Within r2SCAN+rVV10, MgNb2RuSe6 (Pm) is found to have a D_calc of 6.57 g/cm3, a decomposition energy ΔE_d (compound minus competing phases) of 65 meV atom⁻¹, a cohesive energy of 4.77 eV/atom and a DOS(E_F) of 0.13 per eV per atom.
Cu4Ru2Si (I4/mmm) was studied in DFT-r2SCAN, where its D_calc equals 9.54 g/cm3, its decomposition energy ΔE_d (compound minus competing phases) equals 70 meV atom⁻¹, its cohesive energy equals 4.81 eV/atom and its DOS(E_F) equals 0.38 per eV per atom.
Within DFT-r2SCAN, Sr5Sn2Ge (I4/mcm) is found to have a D_calc of 4.40 g/cm3, a decomposition energy ΔE_d (compound minus competing phases) of 69 meV atom⁻¹, a cohesive energy of 3.10 eV/atom and a DOS(E_F) of 0.43 per eV per atom.
ScMnC2 (P63/mmc) was studied in DFT-r2SCAN, where its D_calc equals 4.84 g/cm3, its decomposition energy ΔE_d (compound minus competing phases) equals 6 meV atom⁻¹, its cohesive energy equals 6.00 eV/atom and its DOS(E_F) equals 0.28 per eV per atom.
Within DFT-r2SCAN, Cu3O4 (Pm-3n) is found to have a D_calc of 5.87 g/cm3, a decomposition energy ΔE_d (compound minus competing phases) of 154 meV atom⁻¹, a cohesive energy of 3.81 eV/atom and a DOS(E_F) of 0.45 per eV per atom.
Within r2SCAN+rVV10, SnZrF6 (Cmce) (NSP calculation) is found to have a D_calc of 4.87 g/cm3 and a cohesive energy of 5.25 eV/atom. In the lab, SnZrF6 (phase not stated) shows a density of 4.21 g/cm³ (298 K).
Within DFT-r2SCAN, WC-type VN (P-6m2) is found to have a D_calc of 6.36 g/cm3, a decomposition energy ΔE_d (compound minus competing phases) of -188 meV atom⁻¹, a cohesive energy of 6.09 eV/atom and a DOS(E_F) of 0.10 per eV per atom. In the lab, VN (B1 rock-salt, Fm-3m) shows a density of 6.04 g/cm³ (directly measured, not X-ray). In the lab, VN (cubic, Fm-3m) shows a cohesive energy of 6.24 eV per atom (atomization enthalpy at 298 K, thermochemical cycle).
MgMo2Se7 (P21/c) was studied in r2SCAN+rVV10, where its D_calc equals 5.60 g/cm3, its decomposition energy ΔE_d (compound minus competing phases) equals 60 meV atom⁻¹ and its cohesive energy equals 3.97 eV/atom.
RhBa3As3 (P63) was studied in DFT-r2SCAN, where its D_calc equals 4.87 g/cm3, its decomposition energy ΔE_d (compound minus competing phases) equals 247 meV atom⁻¹, its cohesive energy equals 3.84 eV/atom and its DOS(E_F) equals 0.94 per eV per atom.
Within r2SCAN+rVV10, AlMgCuBaSe4 (I-4) is found to have a D_calc of 4.73 g/cm3 and a cohesive energy of 4.12 eV/atom.
W2In2O5 (P21/c) was studied in DFT-r2SCAN, where its D_calc equals 8.45 g/cm3, its decomposition energy ΔE_d (compound minus competing phases) equals 28 meV atom⁻¹, its cohesive energy equals 5.60 eV/atom and its DOS(E_F) equals 0.20 per eV per atom.
MnSrGeO5 (P63/mmc) was studied in r2SCAN+U, where its D_calc equals 5.15 g/cm3 and its decomposition energy ΔE_d (compound minus competing phases) equals 117 meV atom⁻¹.
AuZrMg2 (P42/mmc) was studied in DFT-r2SCAN, where its D_calc equals 7.12 g/cm3, its decomposition energy ΔE_d (compound minus competing phases) equals 125 meV atom⁻¹, its cohesive energy equals 3.42 eV/atom and its DOS(E_F) equals 0.64 per eV per atom.
Within r2SCAN+rVV10, Rh3SbTe5 (Pnma) is found to have a D_calc of 8.31 g/cm3, a decomposition energy ΔE_d (compound minus competing phases) of 15 meV atom⁻¹, a cohesive energy of 4.14 eV/atom and a DOS(E_F) of 0.33 per eV per atom.
PtCo2Sc (P4mm) was studied in DFT-r2SCAN, where its D_calc equals 10.15 g/cm3, its decomposition energy ΔE_d (compound minus competing phases) equals 117 meV atom⁻¹, its cohesive energy equals 5.33 eV/atom and its DOS(E_F) equals 0.65 per eV per atom.
Within DFT-r2SCAN, Tl5Au2Tc (P4/nmm) is found to have a D_calc of 12.51 g/cm3, a decomposition energy ΔE_d (compound minus competing phases) of 254 meV atom⁻¹, a cohesive energy of 2.73 eV/atom and a DOS(E_F) of 0.53 per eV per atom.
Within r2SCAN+rVV10, AuNiTe (P21/m) is found to have a D_calc of 10.70 g/cm3, a decomposition energy ΔE_d (compound minus competing phases) of 42 meV atom⁻¹, a cohesive energy of 3.84 eV/atom and a DOS(E_F) of 0.50 per eV per atom.
CoNi3Ge2 (P21/m) was studied in DFT-r2SCAN, where its D_calc equals 9.18 g/cm3, its decomposition energy ΔE_d (compound minus competing phases) equals 42 meV atom⁻¹, its cohesive energy equals 4.59 eV/atom and its DOS(E_F) equals 0.42 per eV per atom.
Within DFT-r2SCAN, zinc titanium nitride (ZnTiN2) (Pmc21) is found to have a D_calc of 4.91 g/cm3, a decomposition energy ΔE_d (compound minus competing phases) of -52 meV atom⁻¹ and a cohesive energy of 4.99 eV/atom.
Rh3La2C2 (P1) was studied in DFT-r2SCAN, where its D_calc equals 8.60 g/cm3, its decomposition energy ΔE_d (compound minus competing phases) equals 67 meV atom⁻¹, its cohesive energy equals 6.13 eV/atom and its DOS(E_F) equals 0.30 per eV per atom.
SmTc3B2 (P6/mmm) was studied in DFT-r2SCAN, where its D_calc equals 9.23 g/cm3, its decomposition energy ΔE_d (compound minus competing phases) equals 113 meV atom⁻¹ and its DOS(E_F) equals 0.58 per eV per atom.
Within r2SCAN+rVV10, ZnRbSb (P4/nmm) is found to have a D_calc of 4.98 g/cm3, a decomposition energy ΔE_d (compound minus competing phases) of 50 meV atom⁻¹, a cohesive energy of 2.21 eV/atom and a DOS(E_F) of 0.14 per eV per atom.
Within DFT-r2SCAN, Mo3N4 (P21/c) is found to have a D_calc of 7.52 g/cm3, a cohesive energy of 5.64 eV/atom and a DOS(E_F) of 0.06 per eV per atom.
HfIn2GeTe6 (P-3) was studied in r2SCAN+rVV10, where its D_calc equals 6.41 g/cm3, its decomposition energy ΔE_d (compound minus competing phases) equals 23 meV atom⁻¹ and its cohesive energy equals 3.61 eV/atom.